Computed values

LDA run on tetragonal polymorph of Hf0.5Zr0.5O2 (P42/nmc) with 6.25% of its cation sites taken by Si and 6.25% by Ce, stress-free, one quasi-random Hf14Zr14Si2Ce2O64 cell (remark: not checked against measurements; the tetragonal cell is distorted, and is tetragonal only on average; the cell is held, and may deform if free; the atoms moved further after the cell was relaxed, which leaves some stress) finished: mean optical dielectric constant = 5.40
HSE06 run on Gd,F-codoped polar orthorhombic Hf0.5Zr0.5O2 (Pca2₁) with Gd on 12.5% of cation sites and F on 6.25% of anion sites, stress-free, one quasi-random Hf14Zr14Gd4O60F4 cell (remark: not checked against measurements) finished: mean optical dielectric constant = 4.37
r2SCAN+rVV10 run on tetragonal polymorph of HfO2 (P42/nmc) with 3.12% of its cation sites taken by Sc and 3.12% by V, stress-free, one quasi-random Hf30ScVO64 cell (remark: not checked against measurements; the cell is held, and may deform if free) finished: mean optical dielectric constant = 4.82
PBEsol run on tetragonal (P42/nmc) Hf0.5Zr0.5O2 with Mg on 6.25% of the cation sites and W on 6.25% of the cation sites, stress-free, one quasi-random Hf14Zr14Mg2W2O64 cell (remark: not checked against measurements; the tetragonal cell is distorted, and is tetragonal only on average) finished: mean optical dielectric constant = 5.32
PBEsol run on titanium-doped tetragonal-phase Hf0.25Zr0.75O2 (P42/nmc), doping level 3.12% of cation sites, stress-free, one quasi-random Zr24Hf7TiO64 cell (remark: not checked against measurements) finished: mean optical dielectric constant = 5.53
LDA run on O-deficient, Pr-doped monoclinic ZrO2 (P21/c), 18.8% of cation sites holding Pr and 4.69% of O sites empty for charge neutrality, stress-free, one quasi-random Zr26Pr6O61 cell (remark: not checked against measurements) finished: mean optical dielectric constant = 5.10
r2SCAN+rVV10 run on polar orthorhombic (Pca21) Hf0.5Zr0.5O2 with Ho on 18.8% of the cation sites and compensating vacancies on 4.69% of the O sites, stress-free, one quasi-random Hf13Zr13Ho6O61 cell (remark: not checked against measurements; the polar phase is strongly distorted; a more distorted form of the stress-free polar phase is lower) finished: mean optical dielectric constant = 4.69
r2SCAN+rVV10 run on monoclinic (P21/c) Hf0.5Zr0.5O2 with Gd on 12.5% of the cation sites, Si on 6.25% of the cation sites and compensating vacancies on 3.12% of the O sites, stress-free, one quasi-random Hf13Zr13Gd4Si2O62 cell (remark: not checked against measurements) finished: mean optical dielectric constant = 4.49
PBEsol run on ZrO2 in the polar orthorhombic Pca2_1 structure with Se substituted on 3.12% of the anion sites, stress-free, Zr32O62Se2 cell (remark: not checked against measurements) finished: mean optical dielectric constant = 5.91
r2SCAN+rVV10 run on Al,H-codoped t-Hf0.5Zr0.5O2 (P42/nmc) with 3.12% Al on the cation sublattice and 1.56% H on the anion sublattice, stress-free, one quasi-random Zr16Hf15AlO63H cell (remark: not checked against measurements; the cell is held, and may deform if free) finished: mean optical dielectric constant = 4.91
LDA run on Eu-doped tetragonal (P42/nmc) ZrO2 with Eu on 6.25% of cation sites and compensating vacancies on 1.56% of O sites, stress-free, one quasi-random Zr30Eu2O63 cell (remark: not checked against measurements) finished: mean optical dielectric constant = 5.53
PBEsol run on tetragonal HfO2 (P42/nmc) whose cation sites are 6.25% Y and 3.12% Ce and whose O sites are 1.56% vacant for charge compensation, stress-free, one quasi-random Hf29Y2CeO63 cell (remark: not checked against measurements; the tetragonal cell is distorted, and is tetragonal only on average) finished: mean optical dielectric constant = 5.19
r2SCAN+rVV10 run on Ba-doped tetragonal (P42/nmc) Hf0.5Zr0.5O2 with Ba on 6.25% of cation sites and compensating vacancies on 3.12% of O sites, clamped to the polar phase's (111) plane at 0% biaxial strain, in its own lowest orientation, one quasi-random Hf15Zr15Ba2O62 cell (remark: not checked against measurements; the tetragonal cell is distorted, and is tetragonal only on average) finished: mean optical dielectric constant = 4.83
LDA run on tetragonal (P42/nmc) Hf0.5Zr0.5O2 with Ga on 3.12% of the cation sites, Sc on 3.12% of the cation sites and compensating vacancies on 1.56% of the O sites, stress-free, one quasi-random Hf15Zr15GaScO63 cell (remark: not checked against measurements) finished: mean optical dielectric constant = 5.36
HSE06 run on Ti-substituted Pca2₁ Hf0.75Zr0.25O2, 3.12% of cation sites, stress-free, one quasi-random Hf23Zr8TiO64 cell (remark: not checked against measurements) finished: mean optical dielectric constant = 4.53
LDA run on monoclinic (P21/c) ZrO2 with Sc on 12.5% of the cation sites and W on 6.25% of the cation sites, stress-free, one quasi-random Zr26Sc4W2O64 cell (remark: not checked against measurements) finished: mean optical dielectric constant = 5.44